Simulation summary

gas-phase dissociative electron attachment e⁻ + Hacac → acac⁻ + H, parent molecule: acetylacetone (enol), acac: the neutral radical of the acetylacetonato ligand
functional: ωB97M-V//ωB97X-D3(BJ)
remark: not checked against measurements
0 K thermochemical limit for the reaction: 1.33 eV